First-principles data

We ran HISS on Pb2SeTe (P3m1) (at 0.5 GPa) and found that its V/N is 38.6 Å³ per atom.
When TiW3N4 (P-6m2) is calculated with PBEsol, the V/N is 9.8 Å³ per atom.
We ran PBEsol on orthorhombic ZrRuAuZn (Pmmm, No. 47) and found that its V/N is 15.9 Å³ per atom.
When TiCuGeSi (P4/nmm) is calculated with LDA, the V/N is 13.8 Å³ per atom.